## Mo(N(CH3)2)3 adsorbed on Mo(321)
optB88-vdW//rev-vdW-DF2 results
remark: the same calculation in rev-vdW-DF2 missed its lab check
formation energy (against Mo(s), CH4(g), NH3(g) and H2(g)): 2.42 eV

## h-boron nitride, Ta$_{\mathrm{B}}$ defect
DD-RSH-CAM results
distance from the Ta atom to its nearest neighbour, N (charge +2): 1.85 Å
displacement of the Ta atom from the lattice site (charge +2): 1.02 Å
distance from the Ta atom to its nearest neighbour, N (charge +1): 1.90 Å
displacement of the Ta atom from the lattice site (charge +1): 1.12 Å
distance from the Ta atom to its nearest neighbour, N (charge 0): 1.95 Å
displacement of the Ta atom from the lattice site (charge 0): 1.23 Å

## amorphous oxide with a metal composition of In:Ga:Zn = 1:3:2, H atom (of a hydroxyl; nearest O at 0.995 and 1.63 Å; its O has Ga at 1.90 Å (which has 4 O), Ga at 1.96 Å (4 O)) at an O vacancy holding two H (charge +2; as one H on metal and a hydroxyl; the missing O was bonded to 2 In and 1 Ga; nearest metals Ga at 1.9 Å, In at 2.1 Å, In at 2.2 Å, Ga at 3.2 Å and Ga at 3.2 Å)
HSE06 on r2SCAN geometries results
remark: such values missed their lab check, which had only other elements; a learned potential made the glass
quadrupole coupling C_Q of ²H: 0.202 MHz
field-gradient asymmetry η: 0.10

## amorphous MoO$_{3}$ with 4.1 × 10¹⁴ OH/cm² (model of Mo native oxide), reaction O-H* + Hf(NMe2)4 → O-Hf(NMe2)3* + HNMe2 (Hf(NMe2)4 = tetrakis(dimethylamido)hafnium) at a full inhibitor layer of butanethiol (bound by BuSH + OH* → C4H9S* + H2O; 4.1 per nm²), less one molecule per cell,, 10 Pa gas pressure, 1.46 nm² cell
transition-state theory on HSE06-D3(BJ)//r2SCAN+rVV10 results
remark: not checked against measurements; an upper limit; one patch of a glass that a learned potential made; with estimated vibrations
log10 of the net rate per site in s⁻¹, ignoring competing reactions (150 °C): 4.1
log10 of the net rate per site in s⁻¹, ignoring competing reactions (250 °C): 4.1
log10 of the net rate per site in s⁻¹, ignoring competing reactions (350 °C): 4.0

## H elimination from cyclo[CH$_{2}$CH$_{2}$CH$_{2}$CH$_{2}$CH$_{2}$CH$_{2}$]* to give cyclo[CH$_{2}$CH$_{2}$CH$_{2}$CH$_{2}$CH$_{2}$CH]* + H* on the Si-terminated (112) face of tetragonal MoSi$_{2}$
r2SCAN+rVV10//rev-vdW-DF2 results
remark: not checked against measurements
reaction energy (each species adsorbed separately): -0.89 eV

## the gas-phase reaction Ta(NEt)(OiPr)3 → Ta(NEt)(OH)(OiPr)2 + propene
transition-state theory on ωB97M(2)//PBE0-D3(BJ) results
remark: not checked against measurements
log10 of the high-pressure rate constant in s⁻¹ (200 °C): -14.6
log10 of the high-pressure rate constant in s⁻¹ (300 °C): -9.6
log10 of the high-pressure rate constant in s⁻¹ (400 °C): -6.1

## InGaZnO$_{4}$ quenched into the amorphous state at 3 K ps⁻¹, Zn atom (bonded to 4 O at 1.89 to 2.07 Å), non-defective cell, melt-quench realization 2
r2SCAN results
remark: such values missed their lab check; a learned potential made the glass
quadrupole coupling C_Q of ⁶⁷Zn: -22.7 MHz
field-gradient asymmetry η: 0.18

## Cu substituting for one Co atom at a depth of 3.0 Å in Co/Si-terminated CoSi(100)
RPBE on rescaled rev-vdW-DF2 geometries results
remark: the same calculation in rev-vdW-DF2 missed its lab check on pure metals
segregation energy (from the like site 4.3 Å deep, negative if this site is favored): -0.13 eV

## gaseous CFCl2, name: dichlorofluoromethyl radical
PBE0-D3(BJ)//ωB97X-D3(BJ) results
adiabatic ionization energy: 8.23 eV

## gaseous RhFCl2, name: dichlorofluororhodium
ωB97X-D3(BJ) results
Hirshfeld charge on the Rh atom: 0.56 e
Hirshfeld charge on the F atom: -0.26 e
Hirshfeld charge on each Cl atom: -0.15 e
Hirshfeld spin population on the Rh atom: 1.47
Hirshfeld spin population on the F atom: 0.20
lowest Hirshfeld spin population on one Cl atom: 0.10

## bare TiN(100) slab, HfCl4 adsorbed on a full inhibitor layer of butanethiol (bound by BuSH → C4H9S* + ½ H2; 5.6 per nm²), 10 Pa gas pressure, 1.78 nm² cell
transition-state theory on r2SCAN+rVV10 results
remark: not checked against measurements; the reference layer relaxed to a lower form; with estimated vibrations
log10 of the equilibrium fractional coverage by the intact molecule, ignoring reactions (250 °C): -10.3

## W at the Σ5 (210)[001] symmetric tilt grain boundary of Cu (fcc), GB solute coverage = 1.17 atoms nm⁻²
RPBE results
remark: the same calculation in r2SCAN missed its lab check
segregation energy from its most stable site in bulk Cu (negative if bound) (most stable site): -0.16 eV

## reaction ZrCl4* + H* → ZrCl3* + HCl* on Si-terminated ZrSi2(021) (axes c < a < b)
optB88-vdW//rev-vdW-DF2 results
remark: this method puts whole depositions too far uphill
reaction energy (each species adsorbed separately): 1.36 eV

## saddle point of the gas-phase MoOF$_{4}$ + c-(OSiH$_{2}$OSiH$_{2}$OSiH$_{2}$OSiH$_{2}$) → MoO(OSiH$_{2}$OSiH$_{2}$OSiH$_{2}$OSiH$_{2}$F)F$_{3}$ reaction, singlet path; second reactant: a molecular model of a siloxane ring of four Si; surface modeled: silica
ωB97X-V results
magnitude of the imaginary frequency: 165 cm-1
total Hirshfeld charge on the first reactant's atoms: 0.02 e

## regular arsenic-arsenic bond near the interface of Al$_{2}$O$_{3}$ with the arsenic-terminated (001) face of In$_{0.5}$Ga$_{0.5}$As, 1.2 Å into the In0.5Ga0.5As from interface 1, the upper As-terminated (001) face of In0.5Ga0.5As against Al2O3, total charge 0, reaction: among the atoms of As-As + H2O, a step that breaks As-Al and O-H and forms As-H
HSE06 results
remark: one path at one site in one model; not checked against measurements
energy of the initial state relative to the neutral site alone and H2O in the gas: -0.05 eV
energy of the final state relative to the neutral site alone and H2O in the gas: -0.50 eV

## clean Ru(0001), bis(cyclopentadienyl)ruthenium adsorbed on a full inhibitor layer of pyridine (bound by pyridine → pyridine*; 2.5 per nm²), slab cell with a surface area of 1.57 nm²
r2SCAN+rVV10 results
shortest distance from the molecule's H to an inhibitor's H: 2.09 Å
height of the precursor's Ru above the undisturbed layer's top heavy atom: 3.2 Å
net Bader charge of the adsorbed molecule: 0.01 e

## amorphous Si3N4 with 4.3 NH2 and 4.3 NH per nm², reaction Mo(CO)6 → MoC6O6(NH2)* (in which the surface's Si-N bond parts, with what it took from the surface in brackets) at a full inhibitor layer of HCOOH (bound by HCOOH + NH2* → CHO2* + NH3; 4.3 per nm²), less one molecule per cell,, 1.16 nm² cell, gas at 10 Pa
transition-state theory on r2SCAN+rVV10 results
remark: not checked against measurements; an unconfirmed saddle; its edge-sharing tetrahedra may be unusually reactive; one patch of a glass that a learned potential made; the slab has a lower form; with estimated vibrations
log10 of the net rate per site in s⁻¹, ignoring competing reactions (150 °C): -11.3
log10 of the net rate per site in s⁻¹, ignoring competing reactions (250 °C): -9.5
log10 of the net rate per site in s⁻¹, ignoring competing reactions (350 °C): -8.3

## Hf$_{2}$Si$_{2}$O$_{5}$N$_{2}$ with an amorphous structure, reaction Si-N + NH3 → Si-NH2 + H-N of one molecule with one Si-N bond, a single 1.7 Å bond taken as typical, Si under attack has 2 Si–O and 2 Si–N bonds, leaving N bridges 3 Si with angles of 122° and 123° to the attacked bond
transition-state theory on r2SCAN+rVV10 results
remark: not checked against measurements; a learned potential made the glass; other bonds change too; the search is unsure in glasses with a metal; rough, as the saddle's unstable mode wasn't resolved; the attacked bond doesn't fully break; a higher saddle may lie on the way; no tunnelling or back reaction
log10 of the rate per bond in s⁻¹ (in equilibrium with the gas at 1 bar, 400 °C): -14.5
log10 of the rate per bond in s⁻¹ (in equilibrium with the gas at 1 bar, 900 °C): -4.0

## non-crystalline In-Zn oxide of metal composition In:Zn = 1:3, Zn atom (bonded to 4 O; 3.72 Å from the defect) at an O vacancy holding one H (charge +1; as H on metal; the missing O was bonded to 2 In and 2 Zn; nearest metals Zn at 1.8 Å, In at 2.2 Å, In at 2.4 Å, Zn at 2.6 Å and Zn at 3.0 Å)
LAK on r2SCAN geometries results
remark: such values missed their lab check; a learned potential made the glass
quadrupole coupling C_Q of ⁶⁷Zn: -25.9 MHz

## amorphous oxide with a metal composition of In:Ga:Zn = 1:3:6, H atom (neighbours Ga at 1.57 Å (which has 3 O), In at 2.44 Å (5 O); nearest O at 2.53 and 2.70 Å) at interstitial H (charge -1; as H on metal; nearest metals Ga at 1.6 Å, In at 2.4 Å, Zn at 2.9 Å, Ga at 2.9 Å and Ga at 3.0 Å)
HSE06 on r2SCAN geometries results
remark: such values missed their lab check, which had only other elements; a learned potential made the glass; usually not the lowest form at this charge
quadrupole coupling C_Q of ²H: 0.078 MHz
field-gradient asymmetry η: 0.04

## o-HfO$_{2}$ (Pca2₁, polar), (001) film, +2% biaxial strain, homogeneous switching with exchange of the polar and spacer layers
PBEsol results
remark: the same calculation in r2SCAN+rVV10 missed its lab check; real films switch at far lower fields
intrinsic coercive field from the path's steepest slope (forward): 46.1 MV/cm
intrinsic coercive field from the path's steepest slope (backward): 25.3 MV/cm

## gas-phase dissociative electron attachment e⁻ + Rh(acac)(cod) → Rh(cod) + acac⁻, acac: acetylacetonato, cod: 1,5-cyclooctadiene
PBE0-D3(BJ)//ωB97X-D3(BJ) results
remark: not checked against measurements
thermochemical threshold energy at 0 K: 1.54 eV

## clean Ir(111), N atom (bonded to 2 C, and to Ir of the surface) of intact adsorbed pyridine, surface coverage 0.98 nm⁻²
r2SCAN+rVV10 results
bond length N-C: 1.40 Å
bond length N-Ir (to the surface): 2.14 Å
height above the adsorbate-free surface's top heavy atom: 2.1 Å

## a-SiCN:H with 21 at.% H (modeled as Si$_{46}$N$_{32}$C$_{26}$H$_{28}$), one Xe atom, one amorphous cell, at the diffusion path's bottleneck, nearest atom 2.21 Å from its center in the gas-free matrix, minimum penetrant–matrix distance Xe–H 2.54 Å
rev-vdW-DF2 on r2SCAN+rVV10 geometries results
remark: not checked against measurements; the glass is a bond-switching model; bonds of the glass change; the gas only turns or shifts at the saddle; counted from a lower form of the glass
barrier to diffusion (highest point of the easiest path through the glass, relative to the lowest site): 4.71 eV

## ordered Hf$_{0.5}$Zr$_{0.5}$O$_{2}$ (Pc), Ga$_{\mathrm{i}}$ defect, ordered alloy, lowest-energy configuration along the migration path
PBEsol results
remark: a rival form or path lies close; not checked against measurements
relaxation volume (charge +1, Fermi level at the valence band top): 12.5 Å³
relaxation volume (charge +1, Fermi level at the conduction band bottom): 14.8 Å³

## BCl(AsH$_{3}$) → BCl + AsH$_{3}$ (gas phase)
ωB97M-V//ωB97X-D3(BJ) results
remark: not checked against measurements; the neutral has a lower form
bond dissociation energy at 0 K: 0.02 eV

## Pd_Ta substitutional defect in amorphous Ru$_{50}$Ta$_{50}$, mean value over the sites sampled
PBEsol on r2SCAN geometries results
remark: the same calculation in r2SCAN missed its lab check; a learned potential made the glass; only 2 sites gave a value; sites were chosen for an easy hop of the host's atom
activation energy of the vacancy hop relative to Ta's own (barrier difference less binding): 0.28 eV

## wz-AlN containing Mg and Zr at overall cation-site fractions of 12.5% and 12.5%, with both dopants limited to every other (0001) cation layer, unstrained single-domain Al$_{36}$Mg$_{6}$Zr$_{6}$N$_{48}$ supercell
r2SCAN+rVV10 results
clamped-ion piezoelectric constant e33: -0.50 C/m²
internal-strain part of the piezoelectric constant e33: 2.28 C/m²
clamped-ion elastic constant C33: 411 GPa

## gas-phase dissociation GaH2(OMe)⁺ → GaH2 + OCH3⁺ (rearranged)
ωB97M-V//ωB97X-D3(BJ) results
remark: not checked against measurements
dissociation energy at 0 K: 1.77 eV

## alpha-TeO2 (P41212), Zn on Te's site
HSE06 results
remark: the host's gap may be too narrow
transition level above valence band (0/-2): 1.10 eV
transition level below conduction band (0/-2): 3.11 eV

## non-crystalline In-Zn oxide of metal composition In:Zn = 1:5, Zn atom (bonded to 4 O; 2.59 Å from the defect) (the lower in coupling of 2 such) at interstitial H (charge -1; as a hydroxyl; nearest metals Zn at 2.3 Å, Zn at 2.3 Å, In at 2.5 Å, Zn at 2.6 Å and Zn at 2.6 Å)
r2SCAN results
remark: such values missed their lab check; a learned potential made the glass; it may ionize in a larger cell; metals trap two of the electrons, and in HSE06 such forms are almost never as stable as charge +1; includes a lasting rearrangement of the glass
quadrupole coupling C_Q of ⁶⁷Zn: -17.3 MHz
field-gradient asymmetry η: 0.11

## aqueous cleavage of the Si-H bond of Si(SiH3)(CH3)(OH)-H (a cluster model of silicon with carbon) by OH⁻, 1 M etchant, 3 more waters treated explicitly, associative channel
DLPNO-CCSD(T)/CBS//B3LYP-D4 plus ωB97M-V/SMD solvation results
remark: this method missed its lab check
Gibbs energy of the reactant complex relative to the separated reactants (25 °C): -9.3 kJ/mol
Gibbs energy of the first transition state relative to the separated reactants (Si-O forms, 25 °C): 50.0 kJ/mol
Gibbs energy of the intermediate relative to the separated reactants (adduct, 25 °C): 30.7 kJ/mol
Gibbs energy of the second transition state relative to the separated reactants (Si-H breaks and 2 H transfers, 25 °C): 56.8 kJ/mol
Gibbs energy of the product complex relative to the separated reactants (25 °C): -84.8 kJ/mol